Calculated properties

Crystal; Space group; Functional; Remark; Result
FeLiSi₂O₆ pyroxene; C2/c, no. 15; r²SCAN+U; has imaginary modes; "most negative phonon frequency -46 cm-1; maximum phonon wavenumber 1165 cm-1; frequency of the uppermost LO branch as q → 0 1165 cm-1"
monoclinic MoSr₃O₆; C2/m, no. 12; r²SCAN; has imaginary modes; "most negative phonon frequency -82 cm-1; maximum phonon wavenumber 780 cm-1"
Ba(AsF6)(BF4); Pnma; r²SCAN; has imaginary modes; "most negative phonon frequency -35 cm-1; maximum phonon wavenumber 1137 cm-1; frequency of the uppermost LO branch as q → 0 1137 cm-1"
AlPSe2S2; P222; r²SCAN+rVV10; has imaginary modes; "most negative phonon frequency -15 cm-1; maximum phonon wavenumber 591 cm-1; frequency of the uppermost LO branch as q → 0 591 cm-1"